First-principles data

Q: What does rev-vdW-DF2 give for the reaction cyclo[CCHCHCHCH]* → cyclo[CCCHCHCH]* + H* on Al-terminated RuAl(100)?
A: The C-H separation at the saddle point for the dissociating bond is 1.83 Å, the magnitude of the imaginary frequency at the transition state in the rigid-slab approximation is 793 1/cm, the net atomic Bader charges summed over the adsorbate in the transition state is -2.49 e and the zero-point energy correction to the forward activation energy is -0.17 eV.

Q: What does DFT-r2SCAN give for Ta at the Σ13 (510)[001] symmetric tilt grain boundary in bcc Mo (one solute atom per 0.76 nm²) (remark: not checked against measurements)?
A: The energy change on moving the solute from a substitutional site in bulk Mo to the free-surface site where cleavage leaves it is 0.29 eV.

Task: estimate the r²SCAN on HSE06 geometries result for a missing Ge atom in zinc-blende Si0.5Ge0.5 (an ordered alloy, charge -3, spin 1/2, about C2v symmetry, nucleus: Ge with 4 Si at 2.40 to 2.47 Å, 2.47 Å from the atom with the most spin, mean of 4 alike) (remark: a lower, rearranged state exists; the state is in doubt).
Answer: Voronoi atomic spin population ρ 0.010 electrons

Q: What does RPBE//rev-vdW-DF2 give for AlH(N(CH3)2) adsorbed on the W(110) surface (remark: the same calculation in rev-vdW-DF2 missed its lab check)?
A: The formation energy referenced to solid Al and gas-phase CH4, NH3 and H2 is 0.93 eV.

Q: What does r²SCAN + Boltzmann transport with a constant mean free path give for β-magnesium silver antimonide (crystal structure from r2SCAN) (remark: not checked against measurements)?
A: The orbital MR (B ⊥ I, Bλ = 100 T nm, three-axis average) is 1.9 %, the orbital MR (B ⊥ I, Bλ = 1000 T nm, three-axis average) is 85 %, the longitudinal Lorentz-force magnetoresistance Δρ/ρ0 (three-axis mean, B × mean free path = 100 T nm) is 0.25 % and the longitudinal Lorentz-force magnetoresistance Δρ/ρ0 (three-axis mean, B × mean free path = 1000 T nm) is 4.4 %.

Task: estimate the ωB97M-V/SMD//B3LYP-D4 result for Ge-Ge bond cleavage in GeH(GeH3)(OH)-GeH3 (a cluster model of germanium) by HF2⁻ in aqueous solution (direct reaction in 1 M etchant without forming an adduct, 3 extra explicit solvent waters) (remark: this method missed its lab check; the change with temperature is unreliable; ωB97M-V's barriers for Ge and SiGe are far above those from measured etch rates).
Answer: largest free energy barrier at 80 °C measured from the reactants or any preceding minimum 135.1 kJ/mol and log10 of the Eyring rate constant per bond (s⁻¹) at 80 °C and 1 M etchant -7.1

Q: What does PBEsol on rescaled r²SCAN geometries give for H trapped at a vacancy of Si in TiSi2 [Cmcm] (the lowest of the inequivalent Si sites, H next to 3 Ti and 3 Si) (remark: not checked against measurements)?
A: The binding energy of interstitial hydrogen to the vacancy excluding ZPE (positive for attraction) is 1.09 eV and the H–vacancy binding energy (relative to interstitial H, positive for attraction, with r2SCAN ZPE correction) is 1.13 eV.

Task: estimate the DFT-HSE06 result for oxygen vacancy in 3:1:2 amorphous In-Ga-Zn oxide (In:Ga:Zn cation ratio) (EF at the CBM, referenced to ½O2) (remark: a learned potential made the glass; not checked against measurements; some of its traps are shallow in r2SCAN, and may ionise in a larger cell).
Answer: standard deviation of the formation energy over sites, charge state 0 0.38 eV